Simulation summary

compound; case; method; remark; magnitude of the static lattice energy (vibrations neglected) [kJ/mol]; approximate solid-to-gas enthalpy change at 298 K (static energy change − 2RT) [kJ/mol]
solid Zr(C5Me5)(iPr-famd)Cl2; molecular crystal, space group P212121, 4 formula units per primitive cell, an ordered model of a disordered crystal; r2SCAN+rVV10//rev-vdW-DF2; the same calculation in rev-vdW-DF2 missed its lab check on differences between like compounds; 137.6; 132.6
sublimation 1/4 Zn4(OtBu)4(Et)4(s) → ZnC6H14O(g); P-1 molecular crystal, primitive cell of 2 formula units, disorder represented by an ordered model; r2SCAN-D4//rev-vdW-DF2; the same calculation in rev-vdW-DF2 missed its lab check on differences between like compounds; 164.2; 159.2